Calculated properties

the PbO + Cl⁺ + 2e⁻ channel in the electron ionization of gas-phase PbOCl was studied in ωB97M-V//ωB97X-D3(BJ) (remark: not checked against measurements; unsure, as CCSD(T) disagrees), where its Eth (thermochemical, 0 K) equals 15.04 eV.

Within LDA, w-Al0.67Sc0.33N:B with B at 16.7% of cation sites ((0001) film at +1% biaxial strain, one quasi-random Al24Sc16B8N48 cell, single domain) (remark: not checked against measurements) is found to have a piezoelectric stress constant e33 of 3.11 C/m2, a piezoelectric stress constant e31 of -0.53 C/m2, a piezoelectric stress constant e15 of -0.23 C/m2 and an e31,f of -2.80 C/m2.